Computed values

[r²SCAN] Ag3 In2 in P-3m1, (10-11) slab: surface energy per unit area = 0.8 J/m2
[r2SCAN+rVV10] Ga3 S4 in P-43m: cell volume per atom = 22 Å³/atom
[r2SCAN+rVV10] Cs2 Ge1 S3 in Cmce: D_calc = 3.65 g/cm3, energy relative to competing phases = 47 meV per atom, E_coh = 3.59 eV/atom
[TASK] Mg4 S1 Se2 Te1 in R-3m: calculated difference between the minimum direct gap and the fundamental gap with the TASK functional = 1.02 eV